Computed values

BiZn6InSn4O6 (Cm), (100) surface by r2SCAN (remark: on the second side of (100), next to Sn) → energy barrier for dissociating gaseous H₂O on the surface (r²SCAN) 0.99 eV, r2SCAN activation energy for dissociation of adsorbed H₂O 1.15 eV, ETS for H₂O dissociation in r2SCAN 0.99 eV, energy of dissociatively adsorbed H₂O with adjacent fragments, using the r²SCAN functional 0.61 eV
Rh4GeB (Pnma), (001) surface by r2SCAN (remark: on (001), next to Rh) → energy barrier for dissociating gaseous H₂O on the surface (r²SCAN) 0.26 eV, r2SCAN activation energy for dissociation of adsorbed H₂O 0.89 eV, ETS for H₂O dissociation in r2SCAN 0.26 eV, energy of dissociatively adsorbed H₂O with adjacent fragments, using the r²SCAN functional -0.93 eV
Ta-Zn compound Ta₃Zn (P4/nmm, #129), (001) facet by r2SCAN (remark: on (001), O next to Zn, H to Ta and Zn) → energy barrier for dissociating gaseous H₂O on the surface (r²SCAN) 0.22 eV, r2SCAN activation energy for dissociation of adsorbed H₂O 0.74 eV, ETS for H₂O dissociation in r2SCAN 0.22 eV
W-Ru compound WRu₃ (P6₃/mmc, #194), (0001) facet by r2SCAN (remark: on (0001), with the saddle 0.06 eV below the gas) → energy barrier for dissociating gaseous H₂O on the surface (r²SCAN) 0.00 eV